Simulation summary

r2SCAN+rVV10 run on Au2BiSbS4 (space group Cc) finished: average electron effective mass = 1.13 m₀
DFT-LDA run on BaCaSn2O6 (space group No. 6) finished: average electron effective mass = 0.21 m₀
GGA-PBE run on Cd4P6ICl (space group No. 5), under biaxial strain of +1.6% in the (010) plane finished: average electron effective mass = 0.32 m₀
vdW-DF-cx run on Zn4HfGeSi2N8 (space group P1) finished: average electron effective mass = 0.30 m₀